First-principles data

[B2GP-PLYP-D3(BJ)//ωB97X-D3(BJ)] gas-phase dissociation Si(GeH3)(OMe)3 → Si(GeH3)(OMe)2 + OCH3 (remark: not checked against measurements): bond dissociation energy at 0 K = 5.05 eV
[DFT (PBEsol)] Σ = 17 [001](410) symmetrical tilt boundary in NaCl-type TiN (remark: not checked against measurements): W_sep (work of separation) = 1.60 J m⁻²
[rev-vdW-DF2] gaseous Gd(iPr-guan)3, from the crystal with space group P-1, 2 formula units per primitive cell: total dipole moment = 0.03 D, lowest normal-mode frequency (harmonic) = 30 cm^-1, mean Gd–N bond distance = 2.410 Å
[r2SCAN+rVV10] a free-standing (110) film of 8 cation layers cut from monoclinic (P21/c) HfO2, with 1 H2O taken up on each face per 38 Å² cell (remark: not checked against measurements): surface stress fxx (x along the 5.25 Å cell edge, tensile > 0) = -1.95 N/m, surface stress f⊥ (perpendicular to the 5.25 Å cell edge, positive for tension) = 0.48 N/m, unsigned shear surface stress along the cell's 5.25 Å side = 0.25 N/m
[r2SCAN meta-GGA] a-InZnO (In:Zn = 1:1), O atom (bonded to 2 In and 2 Zn; to 2 In and 1 Zn without the defect; 2.70 Å from the defect) at interstitial H (charge -1; as H on metal; nearest metals Zn at 1.8 Å, In at 1.9 Å, Zn at 2.0 Å, Zn at 3.0 Å and In at 3.1 Å) (remark: such values missed their lab check; a learned potential made the glass; it may ionize in a larger cell; usually not the lowest form at this charge): ¹⁷O NMR quadrupolar coupling parameter C_Q = -4.06 MHz, η (EFG) = 0.34
[r2SCAN+rVV10] bare rutile-phase TiO2 (110) substrate, N atom (in C6H18HfN3; bonded to 2 C and Hf; N-C 1.45 Å, N-Hf 2.04 Å) of the adsorbed product of the step Hf(NMe2)4 → Hf(NMe2)3* + NMe2*, surface concentration Γ = 0.87 nm⁻² (remark: the product may have lower forms): vertical offset Δz from the highest non-H atom of the pre-adsorption surface = 2.9 Å
[r2SCAN+rVV10 on rescaled rev-vdW-DF2 geometries] single C_Si defect 4.4 Å beneath the Si-terminated (111) surface of C54-TiSi2, unit cell with a < b < c, C leaves the site during geometry optimization (remark: the same calculation in rev-vdW-DF2 missed its lab check on pure metals; the clean surface is partly reconstructed): reaction energy for C substitution on the Si site, consuming CH4(g) and producing 2 H2(g) and Si(s) = 4.02 eV
[r2SCAN meta-GGA] F_O in amorphous In-Ga-Zn-O (In:Ga:Zn = 2:1:1), defect charge +1, fluoride anion with Ga–F and In–F bonds of 1.98 and 2.09 Å, respectively (remark: a learned potential made the glass): ω_max of the defect (harmonic, host fixed) = 432 cm^-1, Bader charge on that F atom = -0.78 e
[DFT (PBEsol)] YMgZn (#189), r2SCAN-relaxed structure: ρ₀λ product along a (constant mean free path approximation) = 30.4 ×10⁻¹⁶ Ω m², resistivity–mean free path product for transport along c, constant-λ approximation = 9.15 ×10⁻¹⁶ Ω m², resistivity-mean free path product ρλ in the constant-λ approximation (from the orientationally averaged conductivity) = 17.1 ×10⁻¹⁶ Ω m²
[ωB97M-V/SMD//B3LYP-D4 with 12 explicit outer waters] [Ta(C3H2O4)(OH)3(H2O)](aq) + C3H4O4(aq) = [Ta(C3H2O4)(C3H3O4)(OH)2(H2O)](aq) + H2O, ligand, in any protonation state: malonate (remark: not checked against measurements, and ωB97M-V/SMD's mean absolute error on binding constants is 1.8 log units): decimal logarithm of the equilibrium constant K at 25 °C = -1.0, ΔG°_rxn(25 °C) = 5.6 kJ mol⁻¹
[B3LYP-D4/C-PCM with 12 explicit outer waters] aqueous [Cu(OH)(H2O)4]⁺ ion, square pyramidal, doublet: average Cu–O(hydroxide) bond length = 1.920 Å, average copper–water bond length = 2.109 Å, count of donated hydrogen bonds to outer-sphere water = 8, number of H-bonds accepted from outer-shell waters = 4
[RPBE] (50-52) twin interface in TaN (WC type) (remark: not checked against measurements; a lower structure may exist): grain-boundary energy, γGB = 2.450 J m⁻²